Computed values

Sr2BN2I (space group R-3m); GGA-PBEsol; ε(0) 8
Rb2AuBr (space group R-3m), on the lattice of Rb2AuCl; GAM; ε(0) 5
CsHS (cesium hydrosulfide) (space group P21/m, no. 11), (010) in-plane biaxial strain of -1%; r²SCAN; ε(0) 6
CaPdH4 (space group Immm, no. 71); r²SCAN; ε(0) 14